Simulation summary

compound, symmetry, case, theory, result
galena (PbS), Fm-3m, interstitial B, r2SCAN+rVV10, QTAIM charge of the B atom with the defect in the +3 charge state 1.41 e; QTAIM charge of the B atom with the defect in the +1 charge state 1.23 e
cubic ordered Mg0.75Cd0.25Te, "P-43m, No. 215", "B_Te, chemically ordered alloy", r2SCAN+rVV10, QTAIM charge of the B atom with the defect in the +4 charge state -0.04 e; QTAIM charge of the B atom with the defect in the +3 charge state -0.05 e; QTAIM charge of the B atom with the defect in the +2 charge state -0.88 e; QTAIM charge of the B atom with the defect in the 0 charge state -1.35 e; QTAIM charge of the B atom with the defect in the -1 charge state -1.63 e; QTAIM charge of the B atom with the defect in the -2 charge state -2.01 e